* B4P3N (Imm2), (010) biaxial strain, ε = +3%: DD-RSH-CAM computed min. direct gap 1.269 eV
* Cd2Si2P3Sb (C2): MACE-MPA-0 (machine-learned potential) (remark: without LO-TO splitting) highest-frequency Γ mode without LO–TO splitting 410 cm-1
* orthorhombic PtSi (Pnma), +3% biaxial strain in the (100) plane: r²SCAN (remark: without LO-TO splitting) highest-frequency Γ mode without LO–TO splitting 394 cm-1
* SrNb2Au2 (I4/mmm): PBEsol density of states within about 0.2 eV of the Fermi energy 1.004 states/eV per atom
* MgPbSn4Se6 (P2/m): PBEsol (remark: without LO-TO splitting) highest-frequency Γ mode without LO–TO splitting 193 cm-1
* CaMgPH (R-3m), (11-20) biaxial strain, ε = +2%: MACE-MPA-0 (machine-learned potential) volume 19 Å³/atom
* Na3SbS4 (P-43m): HSE06 bulk modulus 24 GPa
* Cd2Zn3SSe4 (R3m), (11-20) biaxial strain, ε = -1.5%: r2SCAN+rVV10 volume 24 Å³/atom